At the r2SCAN+rVV10 level, TlCuZrSe3 (No. 63) shows a mass density of 7.04 g/cc, an E_compound − E_competing phases of -24 meV/atom and a cohesive energy of 4.45 eV atom⁻¹.
According to PBEsol, SrLa3Si4 (Amm2) has a mass density of 5.07 g/cc and a D(EF) of 0.80 per eV per atom.
According to r2SCAN+rVV10, Hg2P2Se6 (No. 2) has a mass density of 5.82 g/cc, an E_compound − E_competing phases of 11 meV/atom and a cohesive energy of 2.64 eV atom⁻¹. Experimentally, Hg2P2Se6 (monoclinic, C2/c) has a density of 6.15 g/cm³ (calculated from X-ray cell).
According to r2SCAN+rVV10, ordered Ba0.5Ca0.5Te (No. 166) has a mass density of 4.82 g/cc, an E_compound − E_competing phases of 25 meV/atom and a cohesive energy of 4.36 eV atom⁻¹.
At the PBEsol level, BaPdH3 (No. 127) shows a mass density of 6.58 g/cc and a D(EF) of 0.18 per eV per atom.
At the r2SCAN level, BaMg2Al2N4 (No. 12) shows a mass density of 4.20 g/cc, an E_compound − E_competing phases of -8 meV/atom and a cohesive energy of 4.74 eV atom⁻¹.
At the r2SCAN level, ScMoB2 (No. 62) shows a mass density of 5.64 g/cc, an E_compound − E_competing phases of 100 meV/atom, a cohesive energy of 6.09 eV atom⁻¹ and a D(EF) of 0.45 per eV per atom.
At the r2SCAN level, CeFePN (No. 129) shows a mass density of 6.25 g/cc, an E_compound − E_competing phases of 38 meV/atom, a cohesive energy of 5.37 eV atom⁻¹ and a D(EF) of 0.06 per eV per atom.